First-principles data

- aluminum tantalum carbide (AlTaC2) [No. 156], Si_Al, 1 out of 9: DFT (PBEsol) density of electronic states g(E) within roughly 0.4 eV on either side of the Fermi level 0.159 states/eV per atom
- UFe2CSi [Cmcm], (100) surface, 7.3 Å film: DFT (PBEsol) average nearest-neighbor distance 2.014 Å, slab thickness between the outermost nuclei 6.021 Å, smallest interatomic separation 1.732 Å
- strontium hafnium nitride (SrHf3N4) [No. 194], As_N (6-fold site), 1 out of 24: r2SCAN meta-GGA cell parameter a 3.287 Å, c 22.52 Å, average bond length at the dopant site (6 nearest neighbors) 2.542 Å, relative change in volume per atom 2.928 %
- sodium copper nitride (Na2CuN) [No. 123]: DFT (PBEsol) (remark: doubtful: the cell and its end members may not have kept one structure) Cu3N–Na3N mixing energy (Pm-3m endmembers as reference) -213.6 meV atom⁻¹